r²SCAN+rVV10 predicts that Y-doped 180° (100) domain wall (Y on the Hf site) in the polar orthorhombic Pca2_1 phase of Hf0.5Zr0.5O2 (with the tetragonal pattern kept and the polar layers in register, cations ordered in planes that alternate along c, charge -1, defect at (0, 0, 0) of the non-polar parent's cell, one defect per 51 Å² of wall) has a shortest bond distance around Y at the energetically preferred domain-wall site of 2.16 angstrom, an Y Bader charge at the energetically favored wall site of 2.25 e, a shortest bond distance around Y in the more stable domain of 2.15 angstrom and a net Bader charge of Y in the lower-energy domain of 2.24 e.